Computed values

Q: What does PET-OMat-S (machine-learned potential) give for the point defect Sn_Bi (site 2 of 2) in CaBi2ZrO6 (space group R3, No. 146) (1 in 8)?
A: The substitution energy is 0.56 eV.

Task: estimate the HSE result for LaRh6Si3Sb (space group P-6m2, No. 187).
Answer: DOS within ~0.4 eV of E_F 0.291 states/eV per atom

Q: What does HSE give for the neutral point defect V_Cu in Sr3Au4Cu2 (space group C2/m, No. 12) (27-atom cell, from the pure elements) (remark: doubtful: it includes the strain energy of another functional's geometry)?
A: The defect formation enthalpy ΔH_f is 0.13 eV.

Q: What does PET-OMat-S (machine-learned potential) give for Hf3GaC (space group Cmcm, No. 63)?
A: The K_0 is 146 GPa.

Q: What does DFT-LDA give for ZrTiTe4 (space group P2/m)?
A: The DOS within ~0.4 eV of E_F is 0.466 states/eV per atom.

Q: What does GGA-PBEsol give for Cs3AgF4 (100) (space group Immm, No. 71) (10.1 Å film)?
A: The E_vac − E_VBM is 3.02 eV.

Q: What does SevenNet-0 (machine-learned potential) give for Cd8Zn2SeS7Te2 (space group C2, No. 5)?
A: The G_H is 13.83 GPa, the Young's modulus E in the Hill approximation is 37.89 GPa, the highest phonon frequency at q = 0 for the cell used in the calculation is 262.4 cm⁻¹, the mixing enthalpy with respect to Imm2 Cd4ZnS4Te and Imm2 Cd4ZnSe4Te is 0.673 meV per atom, the Poisson's ratio (Hill) is 0.370 and the longitudinal sound speed in the polycrystalline material is 3.702 km s⁻¹.

Q: What does r²SCAN give for the (11-20) surface of UBi2O6 (space group P-3m1) (3.9 Å film)?
A: The EA is 4.05 eV.

Q: What does r²SCAN give for the point defect Ir_Pt (6-fold site) in LaPt4Ni (space group P-31m, No. 162) (1 in 24)?
A: The DOS within ~0.4 eV of E_F is 0.713 states/eV per atom.

Q: What does GGA-PBEsol give for Sc6O3N2 (space group C2/m, No. 12)?
A: The DOS within ~0.4 eV of E_F is 0.350 states/eV per atom, the G_H is 113.8 GPa, the Young's modulus E in the Hill approximation is 278.6 GPa, the highest phonon frequency at q = 0 for the cell used in the calculation is 544.9 cm⁻¹, the mixing enthalpy with respect to C2/m Sc6N5 and C2/m Sc6O5 is -66.54 meV per atom and the Poisson's ratio (Hill) is 0.224.

Q: What does HSE give for HfNiGa (10-10) (space group P-62m, No. 189) (5.9 Å film)?
A: The DOS within ~0.2 eV of E_F is 0.657 states/eV per atom.

Q: What does GGA-PBEsol give for Rh substituting for Si in B20 NiSi (space group P213) (1 in 16)?
A: The substitution energy is -1.62 eV.

Task: estimate the PET-MAD-S 1.6 (machine-learned potential) result for Cd3Hg2Se2S3 (space group Imm2, No. 44).
Answer: ΔH_f -0.57 eV atom⁻¹

Q: What does r²SCAN give for the neutral point defect V_O (6-fold site) in Ba2LaNbO6 (space group I4/m, No. 87) (40-atom cell, from the pure elements) (remark: doubtful: it includes the strain energy of another functional's geometry)?
A: The defect formation enthalpy ΔH_f is 6.85 eV.

Q: What does SG4 give for the neutral point defect V_Mo in WTiMo2Se8 (space group Imm2, No. 44) (24-atom cell)?
A: The DOS within ~0.4 eV of E_F is 0.500 states/eV per atom.

Task: estimate the PBEsol+DMFT result for the point defect Hf_Ti in B19 TiAu martensite (1 in 16).
Answer: maximum long-time d-shell magnetic moment in the paramagnetic phase 0.663 Bohr magnetons and maximum short-time (τ = 0) d-shell moment 1.765 Bohr magnetons

Task: estimate the GGA-PBEsol result for the neutral point defect H_i in GaAl3N4 (space group I-42m, No. 121) (40-atom cell, from the pure elements) (remark: doubtful: the cell isn't fully relaxed).
Answer: defect formation enthalpy ΔH_f 2.92 eV

Task: estimate the r2SCAN+D3(BJ) result for VP2S6 (space group R3).
Answer: cell parameter a 5.892 Å, length of lattice vector c 18.80 Å, calculated density 2.690 g/cc, average nearest-neighbor distance 2.072 Å and average layer-to-layer distance 6.266 Å

Task: estimate the r²SCAN result for the point defect Co_Ge in D019 Fe3Ge (1 in 6).
Answer: DOS within ~0.4 eV of E_F 0.658 states/eV per atom, electron spin polarization in an energy window around E_F -41.67 %, net spin magnetisation per cell 44.92 Bohr magnetons and maximum site-projected spin moment 2.507 Bohr magnetons

Q: What does HSE give for Ni7Cu2 (11-20) (space group P-31m, No. 162) (8.5 Å film) (remark: doubtful: the cells may be in different spin or electronic states, so their differences needn't come from the stated change)?
A: The DOS within ~0.2 eV of E_F is 0.237 states/eV per atom, the electron spin polarization in an energy window around E_F is -17.60 % and the maximum site-projected spin moment is 1.007 Bohr magnetons.

Q: What does GGA-PBEsol give for a (110) film of WMoGe4 (about 9 Å thick, with V for the outermost Mo)?
A: The calculated E_g is 0.00 eV.

Q: What does DFT-LDA give for U2Co2Al (100) (space group P4/mbm, No. 127) (14.0 Å film)?
A: The magnetic moment per atom is 0.24 Bohr magnetons per atom.

Task: estimate the r²SCAN result for Ba substituting for Sr in Sr2Pt3AgSb4 (space group C222) (1 in 6).
Answer: substitution energy -0.23 eV

Task: estimate the r²SCAN result for La4N2SSe2 (010) (space group C2/m, No. 12) (4.0 Å film).
Answer: E_vac − E_VBM 3.70 eV

Q: What does vdW-DF give for Fe2Pt2Pd5 (100) (space group C2/m, No. 12) (8.2 Å film)?
A: The WF is 4.73 eV.

Q: What does HSE give for TaCu2Al (space group P4/mmm, No. 123)?
A: The DOS within ~0.2 eV of E_F is 0.364 states/eV per atom and the mean Fermi speed is 7.709 10⁵ m/s.

Task: estimate the r2SCAN+SOC result for the point defect Zr_Ta in Ta3Zn2N (space group P4132, No. 213) (1 in 12).
Answer: calculated energy of the lowest unoccupied state relative to the highest occupied state 0.000 eV

Task: estimate the HSE result for the point defect I_Te in Ag2ZnGeTe4 (space group I-42m, No. 121) (1 in 16).
Answer: DOS within ~0.4 eV of E_F 0.108 states/eV per atom

Q: What does r²SCAN give for the neutral point defect As_i in In7PAs4Sb2 (space group P1, No. 1) (28-atom cell, from the pure elements) (remark: doubtful)?
A: The defect formation enthalpy ΔH_f is 2.86 eV.

Q: What does HSE12 give for Mg3MnO4 (100) (space group I4/mmm, No. 139) (8.5 Å film) (remark: not the ground state; doubtful: this k-mesh is coarse for a metal)?
A: The EA is 1.38 eV.

Task: estimate the HSE result for ZrMo2O8 (space group C2/m).
Answer: calculated max. energy gap near E_F 4.291 eV and calculated energy of the lowest unoccupied state relative to the highest occupied state 4.291 eV

Q: What does r²SCAN give for Rh5Al (space group P4/mmm, No. 123)?
A: The volume per atom is 13.6 A^3/atom.